Q: What does r²SCAN+rVV10 give for CaLa<sub>2</sub>MgN (space group P4/mmm, #123)?
A: The real dielectric function ε<sub>1</sub>(633 nm) is -0.19 and the imaginary part of the dielectric function at 633 nm is 12.

Q: What does r²SCAN give for TaAgZn<sub>2</sub> (space group P4/mmm, #123)?
A: The real dielectric function ε<sub>1</sub>(633 nm) is -3.3 and the imaginary part of the dielectric function at 633 nm is 17.